{"formula": "bare Si(100), with buckled dimers (p(2×2))", "case": "O atom (in OH; bonded to H, and to Si of the surface) of reacted acetylacetone (enol) (split into C5H7O (on Si) and OH (on Si)), coverage 0.85 per nm²", "xc": "HSE06 ΔSCF on r2SCAN+rVV10 geometries", "remark": "not checked against measurements; other products may be lower", "core-level O 1s binding-energy shift (relative to O bonded to H and C in gaseous Hacac) [eV]": -1.63}
{"formula": "SiO2 on Si(001) under 1.5% biaxial compression", "case": "O atom (bonded to 2 Si at 1.62 to 1.65 Å with an angle of 131°; 3.1 Å from the defect's centre; 1.5 Å into the amorphous SiO2 from the interface) at a Si dangling bond (backed by three Si, a centre of the Pb family) (charge 0; spin moment 1 μB; 0.9 Å into the Si from the interface) in a stack", "xc": "HSE06 ΔSCF", "remark": "atoms' shifts narrowly missed their lab check; one small model of the interface; the mean of any spin-split line", "O 1s core-level shift relative to the same atom in the defect-free structure [eV]": -0.01}
{"formula": "low-density amorphous InGaZnO4 (5.53 g/cm³)", "case": "O atom (neighbours Ga at 1.85 Å (which has 4 O), Ga at 1.87 Å (4 O), In at 2.21 Å (5 O); 2.94 Å from the defect) at an O vacancy (charge 0; the missing O was bonded to 2 In and 1 Ga; nearest metals Ga at 1.8 Å, In at 1.8 Å, In at 2.7 Å, Ga at 2.9 Å and Zn at 3.3 Å)", "xc": "HSE06 ΔSCF on r2SCAN geometries", "remark": "not checked against measurements; a learned potential made the glass", "O 1s core-level shift (CLS) from the mean O binding energy in the pristine film [eV]": 0.19}
{"formula": "monoclinic HfO2", "case": "F at an interstitial site, charge -1, atom: O with 3 Hf at 2.06 to 2.11 Å, 1 F at 2.25 Å and 2 O at 2.47 to 2.64 Å, 2.2 Å from the defect", "xc": "r2SCAN ΔSCF", "remark": "such values missed their lab check", "O 1s core-level shift relative to the same site in the perfect crystal [eV]": -0.61, "O 1s BE shift referenced to the mean over O sites in the pristine host [eV]": -0.85, "initial-state contribution to the O 1s core-level shift relative to the same site in the perfect crystal [eV]": -0.59, "final-state term of the O 1s CLS (referenced to the equivalent site in the defect-free bulk) [eV]": -0.02}
{"formula": "a-HfO2 on monolayer WS2", "case": "O atom (bonded to 2 Hf at 1.94 to 1.99 Å with an angle of 110°; 0.0 Å from the defect's centre; 1.2 Å into the amorphous HfO2 from the interface) at an O dangling bond (backed by two Hf) (charge -1; 1.2 Å into the amorphous HfO2 from the interface) in a stack", "xc": "r2SCAN ΔSCF on HSE06+D3(BJ) geometries", "remark": "atoms' shifts narrowly missed their lab check; one small model of the interface", "O 1s XPS peak shift toward higher binding energy from the average position inside the amorphous HfO2 before the defect is introduced [eV]": -0.93}
{"formula": "hydroxylated anatase TiO2(001), with 4.7 terminal OH per nm²", "case": "O atom (in C9H21O3Ti; bonded to C and Ti; accepting an H bond from O; one of 3 alike) of the adsorbed product of the step O-H* + Ti(OiPr)4 → O-Ti(OiPr)3* + iPrOH, coverage 0.78 per nm²", "xc": "HSE06 ΔSCF on r2SCAN+rVV10 geometries", "remark": "not checked against measurements; the real surface's full reconstruction is left out; the product may have lower forms", "core-level O 1s binding-energy shift (relative to O bonded to C and Ti in gaseous Ti(OiPr)4) [eV]": -0.31}
{"formula": "a-In–Ga–Zn–O with cation ratio In:Ga:Zn = 2:1:1", "case": "hydroxyl's O at interstitial H (charge -1; with two electrons trapped on metals)", "xc": "r2SCAN ΔSCF", "remark": "a learned potential made the glass; without the cell's charged background, about 0.2 eV higher per unit of positive charge; most sites may ionize in a larger cell; some sites aren't minima in HSE06; most sites include a lasting rearrangement of the glass; most sites are probably less stable than at charge +1", "avg. ΔBE(O 1s) (27 sites, vs. mean O BE of the defect-free film) [eV]": 1.15, "lowest of 27 site-resolved oxygen 1s binding-energy shifts, with the oxygen mean in the defect-free film taken as zero [eV]": 0.13, "O 1s core-level binding energy shift relative to the O average in the defect-free film (maximum over 27 sites) [eV]": 2.46, "ΔBE(O 1s) vs. the defect-free film's O mean, avg. of the 5 sites bonded to 2 In + 1 Zn [eV]": 1.15, "mean O 1s core-level binding-energy shift over the 6 sites bonded to 3 In (relative to the O mean in the defect-free film) [eV]": 1.19, "ΔBE(O 1s) vs. the defect-free film's O mean, avg. of the 4 sites bonded to 1 In + 1 Ga [eV]": 1.02}
{"formula": "Si0.5Ge0.5(100)-(2×1), with one H on each dimer atom", "case": "O atom (in C4H12HfO4; bonded to C and Hf; O-C 1.40 Å, O-Hf 1.92 Å; one of 2 alike) of reacted Hf(OMe)4 (inserted into a surface Ge-Si bond), coverage 0.82 per nm²", "xc": "r2SCAN ΔSCF on r2SCAN+rVV10 geometries", "remark": "not checked against measurements; one random arrangement of the alloy; other products may be lower", "O 1s core-level shift with respect to O bound to C and Hf in gaseous hafnium tetramethoxide [eV]": -0.41, "initial-state part of the O 1s shift (relative to O bonded to C and Hf in gaseous Hf(OMe)4) [eV]": 0.95, "final-state (screening) part of the O 1s shift (relative to O bonded to C and Hf in gaseous Hf(OMe)4) [eV]": -1.36}
{"formula": "ordered Hf0.5Zr0.5O2", "sg": "Pc, No. 7", "case": "Cu substitutional on Hf, polar orthorhombic phase, Hf and Zr in alternate (001) planes, charge -3, atom: O with 2 Zr at 2.05 to 2.17 Å and 1 Hf at 2.07 Å, 3.1 Å from the defect", "xc": "PBEsol ΔSCF on r2SCAN geometries", "remark": "such values missed their lab check", "O 1s core-level shift relative to the same site in the perfect crystal [eV]": -1.11, "O 1s BE shift referenced to the mean over O sites in the pristine host [eV]": -0.88}
{"formula": "amorphous gallium-zinc oxide (5:1 Ga:Zn)", "case": "O atom (neighbours Ga at 1.85 Å (which has 4 O), Ga at 1.88 Å (5 O), Zn at 2.02 Å (4 O)), quenched sample no. 1, free of defects", "xc": "LAK ΔSCF on r2SCAN geometries", "remark": "not checked against measurements; a learned potential made the glass", "O 1s core-level shift (CLS) from the mean O binding energy in the pristine film [eV]": -0.15}
{"formula": "α-quartz O2Si", "sg": "P3221, No. 154", "case": "N–vacancy defect pair (N_O–V_O), charge -1, atom: O with 2 Si at 1.61 to 1.67 Å, 2.5 Å from the defect", "xc": "PBEsol ΔSCF on r2SCAN geometries", "remark": "such values missed their lab check", "O 1s BE shift vs. pristine crystal [eV]": -1.65}
{"formula": "clean monoclinic ZrO2(-111) surface", "case": "O atom (bonded to C, and to Zr of the surface; O-C 1.17 Å, O-surface Zr 2.44 Å; one of 2 alike) of intact adsorbed Mo(CO)6, areal coverage of 0.75 per square nanometer", "xc": "r2SCAN ΔSCF on r2SCAN+rVV10 geometries", "remark": "not checked against measurements", "core-level O 1s binding-energy shift (relative to O bonded to C in gaseous hexacarbonylmolybdenum) [eV]": -1.82, "initial-state part of the O 1s shift (relative to O bonded to C in gaseous hexacarbonylmolybdenum) [eV]": -0.59, "final-state (screening) part of the O 1s shift (relative to O bonded to C in gaseous hexacarbonylmolybdenum) [eV]": -1.23}
{"formula": "amorphous gallium-zinc oxide (2:1 Ga:Zn)", "case": "O atom (of those within 4 Å) whose 1s level changes most at an O vacancy holding one H (charge -1; with two electrons trapped on metals)", "xc": "HSE06 ΔSCF on r2SCAN geometries", "remark": "not checked against measurements; a learned potential made the glass; without the cell's charged background, about 0.2 eV higher per unit of positive charge; some sites include a lasting rearrangement of the glass; most sites are probably less stable than at charge +1", "avg. ΔBE(O 1s) (6 sites, vs. mean O BE of the defect-free film) [eV]": -0.40, "lowest of 6 site-resolved oxygen 1s binding-energy shifts, with the oxygen mean in the defect-free film taken as zero [eV]": -1.03, "O 1s core-level binding energy shift relative to the O average in the defect-free film (maximum over 6 sites) [eV]": 0.64}
{"formula": "a-SiO2/(010) β-Ga2O3 heterostructure", "case": "O atom (bonded to 2 Ga at 1.77 to 1.79 Å with an angle of 118°; 0.8 Å into the β-Ga2O3 from the interface) in a stack", "xc": "r2SCAN ΔSCF on HSE06 geometries", "remark": "atoms' shifts narrowly missed their lab check; one small model of the interface", "ΔBE of O 1s (reference: mean line inside β-Ga2O3) [eV]": -1.22}
{"formula": "a-In–Ga–Zn–O with cation ratio In:Ga:Zn = 3:1:1", "case": "O atom (of a hydroxyl; neighbours Zn at 2.01 Å (which has 4 O), In at 2.13 Å (6 O), In at 2.63 Å (5 O); H at 0.973 Å; 0.97 Å from the defect) at interstitial H (charge -1; as a hydroxyl; nearest metals In at 2.5 Å, Zn at 2.7 Å, In at 2.7 Å, In at 2.8 Å and In at 3.1 Å)", "xc": "LAK ΔSCF on r2SCAN geometries", "remark": "a learned potential made the glass; it may ionize in a larger cell; metals trap two of the electrons, and in HSE06 such forms are almost never as stable as charge +1; includes a lasting rearrangement of the glass; without the cell's charged background, about 0.2 eV higher per unit of positive charge", "O 1s core-level shift (CLS) from the mean O binding energy in the pristine film [eV]": 0.88}
{"formula": "La-doped HfO2/SiO2 gate stack on Si(001)", "case": "mean line of the regular O atoms inside the amorphous SiO2 on the channel's lower face in a stack", "xc": "HSE06 ΔSCF", "remark": "one small model of the interface; includes this model's interface dipole", "O 1s CLS (ref. mean BE inside a-SiO2 on the upper channel surface) [eV]": -0.21}
{"formula": "amorphous In-Zn oxide (In:Zn = 2:1)", "case": "O atom (neighbours In at 2.01 Å (which has 4 O), In at 2.07 Å (6 O), In at 2.14 Å (5 O)), defect-free, quenched sample 2", "xc": "HSE06 ΔSCF on r2SCAN geometries", "remark": "not checked against measurements; a learned potential made the glass", "O 1s core-level shift (CLS) from the mean O binding energy in the pristine film [eV]": 0.00}
{"formula": "Mo(110)-(2×1)-O (θ = 1/2, 3-fold hollow sites)", "case": "O atom (in CH3O3S; bonded to S, and to Mo of the surface) of reacted MeSO3H (split into CH3O3S (on Mo) and H (on O)), areal coverage of 0.89 per square nanometer", "xc": "RPBE ΔSCF on r2SCAN+rVV10 geometries", "remark": "not checked against measurements; other products may be lower", "core-level O 1s binding-energy shift (relative to O bonded to S in gaseous MeSO3H, after adding the adsorbate-free surface's work function) [eV]": -1.02}
{"formula": "a-In–Ga–Zn–O with cation ratio In:Ga:Zn = 3:1:2", "case": "O atom (neighbours Ga at 1.85 Å (which has 4 O), In at 2.03 Å (5 O), In at 2.08 Å (5 O); 3.81 Å from the defect) at interstitial H (charge -1; as H on metal; nearest metals Zn at 1.7 Å, In at 1.9 Å, Ga at 2.4 Å, Zn at 3.2 Å and In at 3.3 Å)", "xc": "HSE06 ΔSCF on r2SCAN geometries", "remark": "not checked against measurements; a learned potential made the glass; usually not the lowest form at this charge; without the cell's charged background, about 0.2 eV higher per unit of positive charge", "O 1s core-level shift (CLS) from the mean O binding energy in the pristine film [eV]": 0.19}
{"formula": "a-In–Ga–Zn–O with cation ratio In:Ga:Zn = 2:3:1", "case": "O atom (of a hydroxyl; neighbours Ga at 1.86 Å (which has 4 O), Ga at 2.18 Å (5 O); H at 0.990 Å; 0.99 Å from the defect) at interstitial H (charge -1; as a hydroxyl; nearest metals Ga at 2.5 Å, Ga at 2.6 Å, Ga at 2.6 Å, In at 2.9 Å and In at 2.9 Å)", "xc": "HSE06 ΔSCF on r2SCAN geometries", "remark": "a learned potential made the glass; it may ionize in a larger cell; metals trap two of the electrons, and in HSE06 such forms are almost never as stable as charge +1; without the cell's charged background, about 0.2 eV higher per unit of positive charge", "O 1s core-level shift (CLS) from the mean O binding energy in the pristine film [eV]": 0.70}
{"formula": "Al2O3 film on the Al0.25Ga0.75N(0001) substrate", "case": "O atom (bonded to 3 Al at 1.74 to 1.84 Å; 2.8 Å from the defect's centre; 5.1 Å into the amorphous Al2O3 from the interface at the Ga face (0001) of Al0.25Ga0.75N) at an O vacancy (charge 0; 3.2 Å into the amorphous Al2O3 from the interface at the N face (000-1) of Al0.25Ga0.75N) in a stack", "xc": "HSE06 ΔSCF", "remark": "atoms' shifts narrowly missed their lab check; one small model of the interface; the glass has partly ordered", "O 1s XPS peak shift toward higher binding energy from the average position inside the amorphous Al2O3 before the defect is introduced [eV]": 0.13}
{"formula": "Al2O3 on In0.5Ga0.5As(110)", "case": "O atom (bonded to 2 Al at 1.66 to 1.68 Å with an angle of 137°; 3.0 Å into the amorphous Al2O3 from the interface) in a stack", "xc": "r2SCAN ΔSCF on HSE06 geometries", "remark": "atoms' shifts narrowly missed their lab check; one small model of the interface; the alloy is an ordered stand-in", "ΔBE(O 1s) vs. the amorphous Al2O3 interior mean [eV]": -1.92}
{"formula": "amorphous indium-gallium oxide (1:5 In:Ga)", "case": "O atom (neighbours Ga at 1.83 Å (which has 4 O), Ga at 1.88 Å (4 O), Ga at 2.14 Å (5 O)), quenched sample no. 2, free of defects", "xc": "LAK ΔSCF on r2SCAN geometries", "remark": "not checked against measurements; a learned potential made the glass", "O 1s core-level shift (CLS) from the mean O binding energy in the pristine film [eV]": 0.11}
{"formula": "bare Ir(111)", "case": "O atom (bonded to C) of intact adsorbed CoCp(CO)2, coverage 0.98 per nm²", "xc": "r2SCAN ΔSCF on r2SCAN+rVV10 geometries", "remark": "not checked against measurements; partly dissociated, with a bond stretched by over 18%; at best metastable, as a reacted form is lower", "core-level O 1s binding-energy shift (relative to O bonded to C in gaseous CoCp(CO)2, after adding the adsorbate-free surface's work function) [eV]": -2.24, "initial-state part of the O 1s shift (relative to O bonded to C in gaseous CoCp(CO)2, after adding the adsorbate-free surface's work function) [eV]": 0.43, "final-state (screening) part of the O 1s shift (relative to O bonded to C in gaseous CoCp(CO)2, after adding the adsorbate-free surface's work function) [eV]": -2.67}